- interstitial gallium near the interface between amorphous SiO2 and amorphous InGaZnO4 in model 2, depth of 2.3 Å in amorphous SiO2 from interface 2, 5 O neighbor(s) in charge state +3, 1 O neighbor(s) in charge state +1: HISS (remark: one site in one model; one charge is only metastable; not converged with the cell's size; an unsure charge correction; its depth differs with its charge; the same calculation in HSE06 missed its lab check) transition level above valence band of amorphous InGaZnO4 (+3/+2) 4.53 eV
- Cu on Ga's site near the interface of amorphous Al2O3 on amorphous InGaZnO4, 1.9 Å into the amorphous InGaZnO4 from interface 1: HSE06 (remark: one site in one model; a metastable level; includes a wider rearrangement of the stack; involves a charge at which the stack's own anions bond to each other; its depth differs with its charge) transition level above valence band of amorphous InGaZnO4 (+2/+1) 1.35 eV